DFT results

According to PBEsol on rescaled r2SCAN geometries, interstitial P ($\mathrm{P_{i}}$) in titanium (Ti) (P6$_{3}$/mmc) (most stable position, P coordination: 6 Ti, P source: P2(g)) (remark: not checked against measurements) has an energy of solution ΔE$_{sol}$ (ZPE not included) of -2.12 eV and a ZPE-corrected solution energy (ZPE from r2SCAN) of -2.07 eV.